Formula  Case  Theory  Remark  Result
α-cristobalite SiO2(101) with 4.9 single silanols per nm²  reaction O-H* + Si(nPr)Cl3 → O-Si(nPr)Cl2* + HCl (first ligand exchange), 1.63 nm² cell  transition-state theory on RPBE//r2SCAN+rVV10  r2SCAN+rVV10 missed its lab check on barriers; a higher saddle may lie on the way  log10(rate/s⁻¹) per free site from the gas at 1 Torr, 100 °C -20.0; log10(rate/s⁻¹) per free site from the gas at 1 Torr, 200 °C -16.0; log10(rate/s⁻¹) per free site from the gas at 1 Torr, 300 °C -13.5; log10(rate/s⁻¹) per free site from the gas at 1 Torr, 400 °C -11.6
mono-H-terminated Si(111), one H per top-layer Si  etch step H2O2(g) → H2O (near the surface, with no covalent bond to it) + O (on its neighbour Si and the site's own Si), with the surface's Si-Si (the named bond) parted (the first reaction of H2O2 near the Si-Si back bond of (*Si)3SiF), 1.15 nm² cell  transition-state theory on r2SCAN+rVV10  this method missed its lab check on barriers; another bond may react more easily  log10(rate/s⁻¹) per free site, from the gas at 1 Torr and 25 °C -5.5; log10(rate/s⁻¹) per free site, from the gas at 1 Torr and 250 °C -2.4; log10(rate/s⁻¹) per free site, from the gas at 1 Torr and 600 °C -0.6; log10(k/s⁻¹) from the adsorbed state at 25 °C 0.7; log10(k/s⁻¹) from the adsorbed state at 250 °C 5.4; log10(k/s⁻¹) from the adsorbed state at 600 °C 7.9
Ge(100)-(2×1) with H-Ge-Ge-H surface dimers  reaction Ge-H* + MoO2Cl2 → Ge-Cl* + MoHO2Cl (ligand's swap with surface hydrogen), 1.28 nm² cell  transition-state theory on HSE06-D3(BJ)//r2SCAN+rVV10  not checked against measurements; the products lie above the transition state  log10(rate/s⁻¹) per free site from the gas at 1 Torr, 100 °C -2.2; log10(rate/s⁻¹) per free site from the gas at 1 Torr, 200 °C -1.6; log10(rate/s⁻¹) per free site from the gas at 1 Torr, 300 °C -1.2; log10(rate/s⁻¹) per free site from the gas at 1 Torr, 400 °C -0.9; log10(k/s⁻¹) from the adsorbed state at 100 °C 1.2; log10(k/s⁻¹) from the adsorbed state at 200 °C 3.6
bare a-HfO2 slab  etch step NF3(g) → 2 F (each on 1 Hf) + NF (on 1 O) (NF3 breaking its N-F bond), 1.19 nm² cell  transition-state theory on HSE06-D3(BJ)//r2SCAN+rVV10  not checked against measurements; one patch of a glass that a learned potential made  log10(rate/s⁻¹) per free site, from the gas at 1 Torr and 25 °C 2.6; log10(rate/s⁻¹) per free site, from the gas at 1 Torr and 250 °C 2.2; log10(rate/s⁻¹) per free site, from the gas at 1 Torr and 600 °C 2.1; log10(k/s⁻¹) from the adsorbed state at 25 °C 6.8; log10(k/s⁻¹) from the adsorbed state at 250 °C 9.3; log10(k/s⁻¹) from the adsorbed state at 600 °C 10.6
Si(001)-(2×1):H with one Sn atom immediately below the reaction site, which is itself not part of the H coverage  reaction Si2H6(g) → SiH3* + SiH3* (dissociative adsorption) at the two atoms of one dimer (bare Si and bare Si), 2.36 nm² cell  transition-state theory on rev-vdW-DF2//r2SCAN+rVV10  r2SCAN+rVV10 missed its lab check on barriers  log10(rate/s⁻¹) per free site from the gas at 1 Torr, 400 °C 0.9; log10(rate/s⁻¹) per free site from the gas at 1 Torr, 600 °C 1.2; log10(rate/s⁻¹) per free site from the gas at 1 Torr, 800 °C 1.5; log10(rate/s⁻¹) per free site from the gas at 1 Torr, 1000 °C 1.7; log10(k/s⁻¹) from the adsorbed state at 400 °C 8.8; log10(k/s⁻¹) from the adsorbed state at 600 °C 9.7
diamond (111) face with all other surface sites capped by H atoms  reaction C2H2(g) → C2H2* (addition to dangling bonds; one C atom bonds to each site) at two neighbouring top atoms (bare C and bare C), 0.88 nm² cell  transition-state theory on rev-vdW-DF2//r2SCAN+rVV10  r2SCAN+rVV10 missed its lab check on barriers; a spin crossing wasn't calculated; a structure isn't fully relaxed; its electronic state is in doubt  log10(rate/s⁻¹) per free site from the gas at 1 Torr, 900 °C 4.7; log10(rate/s⁻¹) per free site from the gas at 1 Torr, 1100 °C 4.6
clean GaAs(111)B-2×2  reaction H2(g) → H* + H* (dissociative adsorption) at two atoms of one trimer (bare As and bare As), 1.66 nm² cell  transition-state theory on RPBE//r2SCAN+rVV10  r2SCAN+rVV10 missed its lab check on barriers  log10(rate/s⁻¹) per free site from the gas at 1 Torr, 400 °C -11.5; log10(rate/s⁻¹) per free site from the gas at 1 Torr, 550 °C -8.5; log10(rate/s⁻¹) per free site from the gas at 1 Torr, 700 °C -6.5
bilayer-stepped 4H-SiC(000-1):H surface  reaction CH3(g) + H* → CH4(g) (abstraction by a radical) at a surface Si atom at a step's edge, 2.62 nm² cell  transition-state theory on r2SCAN+rVV10  this method missed its lab check on barriers  log10(rate/s⁻¹) per free site from the gas at 1 Torr, 1100 °C 3.8; log10(rate/s⁻¹) per free site from the gas at 1 Torr, 1350 °C 4.0; log10(rate/s⁻¹) per free site from the gas at 1 Torr, 1600 °C 4.1
Si0.5Ge0.5(100)-(2×1), with one F on each dimer atom  etch step F2(g) → F (on a further Si) + F (on its neighbour Ge and a further Si), with the surface's Ge-Si parted (the first reaction of F2 near the Ge-Ge back bond of (*Ge)GeF3; once the site has reacted with 2 F2), 1.22 nm² cell  transition-state theory on r2SCAN+rVV10  this method missed its lab check on barriers; another bond may react more easily; one random arrangement of the alloy; the saddle may be that of another motion  log10(rate/s⁻¹) per free site, from the gas at 1 Torr and 250 °C 4.4; log10(rate/s⁻¹) per free site, from the gas at 1 Torr and 600 °C 4.1
bare amorphous Al2O3  ligand transfer O* + SO2Cl2 → O-SO2Cl* + Cl*, which hands Cl to a top Al atom (originally bonded to 3 O), 1.11 nm² cell  transition-state theory on ωB97M-V//r2SCAN+rVV10  not checked against measurements; a higher saddle may lie on the way; one patch of a glass that a learned potential made  log10(rate/s⁻¹) per free site, from the gas at 1 Torr and 150 °C 1.5; log10(rate/s⁻¹) per free site, from the gas at 1 Torr and 250 °C 1.3; log10(rate/s⁻¹) per free site, from the gas at 1 Torr and 350 °C 1.3; log10(k/s⁻¹) from the adsorbed state at 150 °C 4.2; log10(k/s⁻¹) from the adsorbed state at 250 °C 6.1; log10(k/s⁻¹) from the adsorbed state at 350 °C 7.3
Cl-covered Si(001)-2×1, with one P atom just under the site  reaction SiCl2(g) + Cl* → SiCl3* (insertion in a surface bond) at a surface Si atom, 2.36 nm² cell  transition-state theory on RPBE//r2SCAN+rVV10  not checked against measurements  log10(rate/s⁻¹) per free site from the gas at 1 Torr, 400 °C -5.8; log10(rate/s⁻¹) per free site from the gas at 1 Torr, 600 °C -4.2; log10(rate/s⁻¹) per free site from the gas at 1 Torr, 800 °C -3.1; log10(rate/s⁻¹) per free site from the gas at 1 Torr, 1000 °C -2.3
α-MoO3 (010), clean surface  ligand transfer O* + COF2 → O-COF* + F*, which hands F to a top Mo atom (originally bonded to 6 O), 1.29 nm² cell  transition-state theory on RPBE//r2SCAN+rVV10  not checked against measurements; the slab may be too thin  log10(rate/s⁻¹) per free site, from the gas at 1 Torr and 150 °C -23.8; log10(rate/s⁻¹) per free site, from the gas at 1 Torr and 250 °C -19.1; log10(rate/s⁻¹) per free site, from the gas at 1 Torr and 350 °C -15.8
unpassivated TiC(100) surface  etch step NF3(g) → F (on 1 Ti) + NF2 (on 1 Ti) (NF3 breaking its N-F bond), 1.21 nm² cell  transition-state theory on r2SCAN+rVV10  not checked against measurements; a structure isn't fully relaxed; the path was followed in a higher electronic state  log10(rate/s⁻¹) per free site, from the gas at 1 Torr and 250 °C 4.2; log10(rate/s⁻¹) per free site, from the gas at 1 Torr and 600 °C 3.9; log10(k/s⁻¹) from the adsorbed state at 25 °C 9.9; log10(k/s⁻¹) from the adsorbed state at 250 °C 11.5; log10(k/s⁻¹) from the adsorbed state at 600 °C 12.3
HfF4(100)  ligand transfer F* + SiHCl(CH3)2 → Cl* + SiHF(CH3)2, which hands Cl to a top Hf atom (originally bonded to 6 F), 1.52 nm² cell  transition-state theory on rev-vdW-DF2//r2SCAN+rVV10  r2SCAN+rVV10 missed its lab check on barriers  log10(rate/s⁻¹) per free site, from the gas at 1 Torr and 150 °C -1.1; log10(rate/s⁻¹) per free site, from the gas at 1 Torr and 250 °C -1.0; log10(rate/s⁻¹) per free site, from the gas at 1 Torr and 350 °C -0.8; log10(k/s⁻¹) from the adsorbed state at 150 °C 2.7; log10(k/s⁻¹) from the adsorbed state at 250 °C 4.5; log10(k/s⁻¹) from the adsorbed state at 350 °C 5.7
pristine anatase TiO2(101)  etch step PF3(g) → F (on 1 Ti) + PF2 (on 1 O and 1 Ti) (PF3 breaking its P-F bond), 1.16 nm² cell  transition-state theory on r2SCAN+rVV10  not checked against measurements  log10(r/s⁻¹) for barrier crossing per vacant site from the gas at 1 Torr and 25 °C -3.7; log10(r/s⁻¹) for barrier crossing per vacant site from the gas at 1 Torr and 250 °C -1.6; log10(r/s⁻¹) for barrier crossing per vacant site from the gas at 1 Torr and 600 °C -0.3; log10(k/s⁻¹) for barrier crossing from the adsorbed state at 25 °C -0.7; log10(k/s⁻¹) for barrier crossing from the adsorbed state at 250 °C 4.6; log10(k/s⁻¹) for barrier crossing from the adsorbed state at 600 °C 7.4
clean Si(001) 2×1  reaction SiH2Cl2(g) → SiHCl2* + H* (dissociative adsorption; SiHCl2 goes to the Si atom and H to the Ga atom) at the two atoms of one dimer (bare Si and bare Ga), 2.36 nm² cell  transition-state theory on r2SCAN+rVV10  this method missed its lab check on barriers  log10(rate/s⁻¹) per free site from the gas at 1 Torr, 400 °C -0.6; log10(rate/s⁻¹) per free site from the gas at 1 Torr, 600 °C -0.1; log10(rate/s⁻¹) per free site from the gas at 1 Torr, 800 °C 0.2; log10(rate/s⁻¹) per free site from the gas at 1 Torr, 1000 °C 0.5; log10(k/s⁻¹) from the adsorbed state at 400 °C 6.8; log10(k/s⁻¹) from the adsorbed state at 600 °C 7.9